- TaNbIn in I4mm, (100) surface, 6.9 Å film: r2SCAN mean distance to the nearest neighbour 2.760 Å, distance between the film's outermost nuclei 5.243 Å, shortest distance between two atoms 2.660 Å